Calculated properties

amorphous In-Ga oxide (In:Ga = 3:1), O atom (neighbours Ga at 1.90 Å (which has 6 O), In at 2.15 Å (5 O), In at 2.29 Å (6 O)), defect-free, quenched sample 6, 1 eV broadening, energy scale calibrated to ZnO's measured peak / r2SCAN with a full core hole (remark: not checked against measurements; a learned potential made the glass) / O K-edge absorption cross section at the 1st of 4 peaks 0.73 Mb / oxygen K-edge photoabsorption cross section at peak 2 of 4 0.76 Mb / O K-edge absorption cross section at the 3rd of 4 peaks 0.85 Mb / oxygen K-edge X-ray absorption cross section at peak 4 of 4 0.47 Mb